r2SCAN+D3(BJ) gives monoclinic ZnC4H4Se2S2 [No. 5] a mean clamped-ion dielectric constant of 3.788 and an orientationally averaged refractive index in the long-wavelength limit of 1.946.

PET-OMAD-S+D3(BJ) (machine-learned potential) gives tetragonal Cu2GaAlTe4 [No. 82] a GH of 21.86 GPa, a Hill-averaged Young's modulus of 58.52 GPa, a second-order elastic constant C11 of 77.74 GPa, a second-order elastic constant C12 of 51.92 GPa, a second-order elastic constant C13 of 51.69 GPa and a second-order elastic constant C33 of 77.23 GPa.

HSE06 gives rhombohedral Mo2CrMn3 [No. 166] (+1% (0001) biaxial strain) a calculated band gap of 0.0 eV.

vdW-DF-C09 predicts that K3Cd2Cl7 [I4/mmm] has a heat of formation of -1.9 eV per atom.

PBEsol predicts that cubic LiRh2Al [No. 225] has a volume per atom of 13 Å^3/atom.

PBEsol predicts that Sr3ZnGe3Si2 [P-62m] has a volume per atom of 23 Å^3/atom.

vdW-DF3-opt2 predicts that tetragonal BaZn2GeAl [No. 107] has a heat of formation of -0.4 eV per atom.

rVV10 predicts that monoclinic Se2I [No. 12] has a heat of formation of -0.1 eV per atom.

LDA gives monoclinic Cs3Rb5S4 [No. 6] (remark: doubtful) a harmonic average of the effective mass of holes over crystal directions of 1.953 m_0.

MACE-MPA-0 (machine-learned potential) predicts that orthorhombic Nb8AsP7 [No. 35] has a volume per atom of 16 Å^3/atom.

TASK gives orthorhombic Ti2VSi3 [No. 38] (+1.6% (100) biaxial strain) a calculated band gap of 0.0 eV.

r2SCAN+D3(BJ)-ATM predicts that CsScSe2 [C2/c] has a harmonic average of the effective mass of holes over crystal directions of 1.463 m_0.